DFT results

Q: What does r2SCAN+SOC give for Cs3TeSe in P-6?
A: The valence spin splitting is 0.00 meV, the valence spin splitting coefficient α is 0.14 eV Å and the conduction spin splitting is 0.00 meV.

Task: estimate the r2SCAN+SOC result for BeSb2 in C2/c.
Answer: valence spin splitting 0.00 meV, valence spin splitting coefficient α 0.00 eV Å, conduction spin splitting 0.00 meV and conduction spin splitting coefficient α 0.00 eV Å